Simulation summary

an extra Ga atom in amorphous In2O3, charge +3, mean over cells
functional: DD-PBE0 on r2SCAN geometries
remark: not checked against measurements; a learned potential made the glass
migration energy barrier to a distance of 10 Å, referenced to the lowest site: 2.44 eV

interstitial Na in phosphosilicate glass, one P to every eight Si, defect charge +1, ensemble average over cells
functional: HSE06 on r2SCAN geometries
remark: not checked against measurements; the glass is a bond-switching model
migration energy barrier to a distance of 10 Å, referenced to the lowest site: 0.92 eV

Be interstitial in a-SiO2, defect charge 0, ensemble average over cells
functional: r2SCAN+rVV10 on r2SCAN geometries
remark: not checked against measurements; a learned potential made the glass; an electronic state is unsure; a lower path may be missing
migration energy barrier to a distance of 10 Å, referenced to the lowest site: 3.85 eV

interstitial Rh atom in amorphous hydrogenated silicon nitride, a-SiN:H, containing 20 at.% H, defect charge +1, ensemble average over cells
functional: r2SCAN+rVV10 on r2SCAN geometries
remark: not checked against measurements; the glass is a bond-switching model; a lower path may be missing; a saddle is unconfirmed
migration energy barrier to a distance of 10 Å, referenced to the lowest site: 3.11 eV